an M-phase (P21/c) HfO2 (-111) film with 6 layers of metal ions and vacuum on both sides (bare, doped with 1 Al for Hf and 1 F for O per 44 Å² cell, dopants in the second cation layer) was studied in PBEsol on r2SCAN+rVV10 geometries (remark: not checked against measurements), where its solution energy (taking up corundum and HF and giving off monoclinic HfO2 and H2O) equals 0.273 eV per Al and its change on doping in the vacuum-level step (face near the dopants minus far face) equals 0.04 eV. a free-standing (001) film of 6 cation layers cut from polar orthorhombic (Pca21) ZrO2 (polar axis c, 1×2 cell, with 2 × (OH⁻ added on the positive face and H⁺ added on the negative face), doped with 1 Al for Zr and 1 interstitial H per 53 Å² cell, dopants in the middle layers) was studied in LDA on r2SCAN+rVV10 geometries (remark: not checked against measurements), where its solution energy (taking up corundum and H2O and giving off monoclinic ZrO2) equals 0.412 eV per Al.